{"formula": "Mo", "sg": "Im-3m, No. 229", "case": "ordered alloy with rhenium at a site fraction x = 1/16 on the molybdenum sublattice, neutral Mo₁₅Re supercell, space group Pm-3m, uniaxial tension along [100], transverse stresses relaxed", "xc": "r2SCAN", "interatomic distance for the most elongated Mo–Mo neighbor pair under 12.5% tensile strain [Å]": 3.571, "interatomic distance for the most elongated Mo–Mo neighbor pair under 13.8% tensile strain [Å]": 3.613, "interatomic distance for the most elongated Mo–Mo neighbor pair under 15% tensile strain [Å]": 3.663}